First-principles data

| formula | symmetry | case | functional | remark | result |
|---|---|---|---|---|---|
| monoclinic HfO2 | - | W atom occupying a Hf lattice site adjacent to a Lu atom occupying a Hf lattice site | DFT-HSE06 | some electrons of W_Hf(-3) may be the host's own | binding energy of the complex (isolated defects minus complex) for n-type limit, EF = Ec -0.56 eV |
| CuLa3S7Si | #173 | Mg atom occupying a La lattice site | r2SCAN with HSE06 band edges | further charges may be stable | ε(0/-1) − Ev 0.61 eV; Ec − ε(0/-1) 2.06 eV |